Calculations on the gas-phase reaction WHBr3 → WBr2 + HBr with CCSD(T)//PBE0-D3(BJ) (remark: not checked against measurements; a ground state's spin is unsure) yield a reaction enthalpy at 298 K of 274.0 kJ/mol.
With CCSD(T)//PBE0-D3(BJ), we obtain for the gas-phase reaction SiH2Cl2 + HF → SiHFCl2 + H2 a reaction enthalpy at 298 K of -131.6 kJ/mol.